Calculated properties

Within r²SCAN on r²SCAN+rVV10 geometries, a surface Hf atom (bonded to 4 F and 4 O; 2.3 Å below the adsorbate-free surface's top heavy atom) beside intact adsorbed AlMe2Cl on HfO2(-111) (monoclinic, fluorinated, F coverage 18.3 nm⁻²) (coverage 0.76 per nm²) (remark: the surface is metastable, as it has a lower form; a bond of the surface opens) is found to have a Bader charge of Hf (ground state) of 2.75 e. Within r2SCAN, a Hf atom (bonded to 1 N at 2.04 Å and 5 O at 2.06 to 2.39 Å; bonded to the added N; 2.8 Å into the amorphous HfO2 from the electrode's outer plane) at N on O's site (1.6 Å into the amorphous HfO2 from the electrode's outer plane) in a stack of metal-insulator-metal stack (amorphous HfO2, Ti3AlC(001) electrodes) (remark: one small model of the interface; the stack's own moments are left out) is found to have a Bader charge of Hf (ground state) of 2.62 e and a gain of electrons on the atom with a core hole (in the bands within about 1 eV of the Fermi level) of 0.36. A Hf atom (in C6H18HfN3; bonded to 3 N, and to C of the surface) of the adsorbed product of the step C-H* + Hf(NMe2)4 → C-Hf(NMe2)3* + HNMe2 on diamond(111), with one H on each top C atom (coverage 1.14 per nm²) was studied in r²SCAN on r²SCAN+rVV10 geometries (remark: the product may have lower forms; less sure, as electrons probably drifted into a level that the hole pulls down), where its Bader charge of Hf (with the core hole, counting its charge) equals 2.18 e and its adsorbate's gain of Bader electrons with the core hole (which overstates the charge transfer) equals 0.37. A Hf atom (bonded to 4 N, and to O of the surface) of intact adsorbed Hf(NEt2)4 on amorphous Al2O3 surface at a coverage of 7.2 OH per nm² (coverage 0.45 per nm²) was studied in r²SCAN on r²SCAN+rVV10 geometries (remark: one small patch, and a learned potential made the glass; the surface is metastable, as it has a lower form; at best metastable, as a reacted form is lower), where its Bader charge of Hf (ground state) equals 2.40 e, its Bader charge of Hf (with the core hole, counting its charge) equals 2.39 e and its adsorbate's gain of Bader electrons with the core hole (which overstates the charge transfer) equals 0.12.